Calculated properties

amorphous phase of In-Ga-Zn-O with 2:1:3 cation stoichiometry, Zn atom (bonded to 4 O; 3.75 Å from the defect) at interstitial H (charge +1; as a hydroxyl; nearest metals Zn at 2.3 Å, Zn at 2.5 Å, Zn at 2.5 Å, Zn at 2.6 Å and Ga at 2.8 Å) | HSE06 on r²SCAN geometries (remark: such values missed their lab check; a learned potential made the glass) | C_Q (e²qQ/h) of ⁶⁷Zn -19.2 MHz
InGaZnO4 (P2/m, no. 10), lithium–tin complex (Li_{Zn}–Sn_{Ga}), row-ordered Ga/Zn, q = +1, S = 1/2, approximately C1 symmetry | HSE06 | total spin population on the Ga atoms -0.02 electrons | total spin population on the In atoms 0.00 electrons | total spin population on the Li atoms 0.00 electrons | total spin population on the O atoms 1.02 electrons | total spin population on the Sn atoms 0.00 electrons | total spin population on the Zn atoms 0.01 electrons
Al/F co-substituted polar orthorhombic Hf0.5Zr0.5O2, Al at 6.25% of the cation sublattice and F at 3.12% of the anion sublattice, stress-free, Hf15Zr15Al2O62F2 SQS supercell, one configuration | r2SCAN (remark: not checked against measurements) | unit-cell parameter a 5.281 angstrom | b 5.027 angstrom | c 5.071 angstrom
pristine (10-10)-oriented slab of wurtzite-phase ZnO, N atom (in C6H18N3Zr; bonded to 2 C and Zr, and to Zn of the surface; one of 2 alike) of the adsorbed product of the step Zr(NMe2)4 → Zr(NMe2)3* + NMe2*, θ = 0.75 nm⁻² | HSE06 ΔSCF on r²SCAN+rVV10 geometries (remark: not checked against measurements; the product may have lower forms) | N 1s core-level shift relative to N bonded to 2 C and Zr in gas-phase Zr(NMe2)4 0.95 eV
amorphous gallium-zinc oxide (1:2 Ga:Zn), 11 O atoms (those within 4 Å of the defect) at an O vacancy (charge +2; the missing O was bonded to 3 Zn; nearest metals Zn at 1.8 Å, Zn at 1.9 Å, Ga at 3.0 Å, Ga at 3.1 Å and Ga at 3.2 Å) | r2SCAN (remark: not checked against measurements; a learned potential made the glass; includes a lasting rearrangement of the glass; without the cell's charged background, about 0.2 eV higher per unit of positive charge) | initial-state ⟨E_B(defect) − E_B(no defect)⟩ for the O 1s level of the same atoms 0.33 eV
amorphous indium-zinc oxide (1:3 In:Zn), In atom (bonded to 5 O; 3.64 Å from the defect) at an O vacancy holding one H (charge +1; as H on metal; the missing O was bonded to 3 In and 1 Zn; nearest metals In at 2.0 Å, In at 2.3 Å, Zn at 2.6 Å, In at 2.7 Å and In at 3.6 Å) | HSE06 on r²SCAN geometries (remark: such values missed their lab check, which had only other elements; a learned potential made the glass) | indium-115 quadrupolar coupling C_Q 327 MHz
amorphous Si2N2O with one added Mn atom, in charge state +1, mean value across supercells | r2SCAN (remark: not checked against measurements; a learned potential made the glass; the guest binds to a flaw of the glass in some cells; may be too low, as a lower state was found; a lower path may be missing) | migration barrier over 10 Å from the lowest-energy site 2.04 eV
amorphous indium-gallium oxide (1:5 In:Ga), Ga atom (with a share of the trapped electrons; neighbours O at 1.86, 1.89 and 1.91 Å; nearest metal Ga at 2.38 Å; 1.63 Å from the defect) at an O vacancy holding one H (charge -1; as H on metal; the missing O was bonded to 1 In and 2 Ga; nearest metals Ga at 1.4 Å, Ga at 1.6 Å, In at 2.4 Å, Ga at 2.8 Å and Ga at 3.4 Å) | r2SCAN (remark: such values missed their lab check; a learned potential made the glass; metals trap two of the electrons, and in HSE06 such forms are almost never as stable as charge +1; the sign means little, as η is near 1) | quadrupole interaction constant C_Q of the ⁷¹Ga nucleus -18.3 MHz | quadrupolar asymmetry parameter η_Q 0.97